Calculated properties

Crystal  Space group  System  Theory  Remark  Result  experimental value
Mo$_{4}$Ni  #69  -  r2SCAN meta-GGA  -  energy of formation 0.1 eV/atom  -
ordered Mg$_{0.4}$Hg$_{0.4}$Zn$_{0.2}$Te  #160  -  r2SCAN meta-GGA  -  density 7.139 g/cm³; mean distance to the nearest neighbour 2.962 Å; lattice constant a 4.222 Å; lattice constant c 52.13 Å; mean distance from the Hg site to its 6 nearest neighbours 3.065 Å  -
TiWS$_{2}$Se$_{2}$  #164  -  rVV10  -  volume 21 Å³/atom  -
ScSb$_{3}$Se$_{6}$  #166  -1% biaxial strain in the (0001) plane  rev-vdW-DF2  -  volume 26 Å³/atom  -
Y$_{3}$Co$_{4}$As$_{4}$  #71  -  r2SCAN meta-GGA  -  volume 17 Å³/atom  -
rosiaite-type NiSb2O6  P-31m  -  revTPSS  -  net moment 0.2 μB/atom  -
Co$_{2}$FePd  #129  -  GGA-PBEsol  without LO-TO splitting  top optical phonon 283 cm-1  -
ordered Ba$_{0.5}$Ca$_{0.5}$O  #123  -  GGA-PBEsol  -  bulk modulus 90 GPa  -
Cd3MgSSe3  P3m1  -  WC  -  calculated smallest direct gap 0.863 eV  -
TaCoAl$_{5}$  #123  -  PET-OMat-S (machine-learned potential)  -  elastic constant C44 70.50 GPa; Poisson's ratio (Hill average) 0.254; longitudinal speed of sound in a polycrystal 6.041 km/s; transverse speed of sound in a polycrystal 3.467 km/s; elastic Debye temperature 460.2 K  -
carbon dioxide  #60  -  SCAN  -  calculated smallest direct gap 7.328 eV  -
ZrMn6AlIn3Sn2  P-6m2  spins alternating (10-11) planes  GGA-PBEsol  -  density 8.062 g/cm³; mean distance to the nearest neighbour 2.637 Å  -
Mn3Ge  I4/mmm  -  vdW-DF-cx  -  calculated band gap 0.0 eV  Mn3Ge (phase not stated): band gap = 0 eV (a metal, no gap)
Ba6MoWO12  R-3  +2% biaxial strain in the (10-10) plane  GGA-PBEsol  doubtful  mean electron mass 1.62 m_e  -
BaZnSi  P63/mmc  -1.2% biaxial strain in the (10-10) plane  r2SCAN meta-GGA  -  density of states within about 0.2 eV of the Fermi level 0.218 states/eV per atom; energy relative to the unstrained cell 2.809 meV/atom; mean in-plane stress, positive in tension -1.353 GPa  -
InSc$_{2}$Al$_{4}$N$_{7}$  #160  +2% biaxial strain in the (0001) plane, other dimensions held  evGW0@r2SCAN  -  calculated smallest direct gap 2.740 eV  -
TaCu2Al  P4/mmm  -  GGA-PBEsol  -  elastic constant C33 203.5 GPa; elastic constant C44 127.0 GPa; Poisson's ratio (Hill average) 0.315; longitudinal speed of sound in a polycrystal 5.080 km/s; transverse speed of sound in a polycrystal 2.643 km/s; elastic Debye temperature 368.8 K  -
Ba$_{2}$FeH$_{6}$  #225  -  GGA-PBEsol  doubtful  static permittivity 12  -
NiAgB$_{2}$F$_{8}$  #164  on the lattice of PdAgB2F8  GGA-PBEsol  -  net moment 0.1 μB/atom  -
ScPtCo2  P4/mmm  -  HSE06 hybrid DFT  -  elastic constant C13 73.43 GPa; elastic constant C33 196.4 GPa; elastic constant C44 68.72 GPa; largest spin moment on one atom 1.831 μB; Poisson's ratio (Hill average) 0.303  -
ordered Mg$_{0.2}$Cd$_{0.8}$Se  #82  -  GGA-PBEsol  -  energy of formation -0.7 eV/atom  -
Zr$_{2}$FeIn$_{3}$  #194  -  HSE06 hybrid DFT  not the ground state; doubtful  largest spin moment on one atom 3.341 μB  -
ordered PbS$_{0.5}$Se$_{0.25}$Te$_{0.25}$  #156  -  r2SCAN meta-GGA  -  lowest optical phonon at the zone centre (negative if imaginary) 21.45 cm⁻¹  -
RbCuAlF$_{6}$  #149  -  HSE06 hybrid DFT  -  net moment 0.1 μB/atom  -
Hf$_{3}$PtSe$_{8}$  #164  -  r2SCAN+D3(BJ)  -  calculated band gap 0.5 eV  -
Fe$_{4}$Co$_{2}$PdNi  #99  -2% uniaxial strain along [110]  GGA-PBEsol  -  lattice constant a 2.643 Å; lattice constant c 13.14 Å; density 9.168 g/cm³; mean distance to the nearest neighbour 2.443 Å; shortest distance from Co to its first shell of neighbours 2.373 Å; longest distance from Co to its first shell of neighbours 2.980 Å  -
Mg$_{4}$Co$_{2}$NiZn  #166  -  GGA-PBEsol  -  energy of formation 0.1 eV/atom  -
FeRh$_{4}$CuGa$_{2}$  #123  -  PBEsol+SOC  -  density of states within about 0.2 eV of the Fermi level 0.493 states/eV per atom; largest spin moment on one atom 3.168 μB; largest orbital moment on one atom, in size 0.068 μB  -
C6H4BClF3NO2  C2/c  -  DFT-LDA  doubtful  mean electron mass 5.99 m_e  -
BeFeSi  #107  -  SevenNet-l3i5+D3(BJ) (machine-learned potential)  -  volume 9 Å³/atom  -
Hf3VN  C2/m  -  vdW-DF2  doubtful: it includes the strain energy of another functional's geometry  energy of formation -0.6 eV/atom  -
K2Hf2O5  C2/m  -  TPSS  -  calculated smallest direct gap 3.970 eV  -